Computed values

## InGaZnO4 in the amorphous phase, O atom (bonded to 3 In and 1 Ga; 3.69 Å from the defect) at interstitial H (charge +1; as a hydroxyl; nearest metals Ga at 2.5 Å, In at 2.6 Å, In at 2.7 Å, In at 2.9 Å and Ga at 2.9 Å)
DFT (r2SCAN) results
remark: not checked against measurements; a learned potential made the glass; includes a lasting rearrangement of the glass; without the cell's charged background, about 0.2 eV higher per unit of positive charge; with the core hole its sign may differ
initial-state ΔBE(O 1s) vs. the O mean in the defect-free film: 0.16 eV
initial-state O 1s core-level shift (CLS) from the same atom's binding energy in the pristine structure: 0.04 eV